DFT-r2SCAN predicts that tetragonal Rh2PrGe2 (space group I4/mmm) has a mean on site force constant (Pr) of 94 N/m, a mean on site force constant (Rh) of 183 N/m and a mean on site force constant (Ge) of 164 N/m.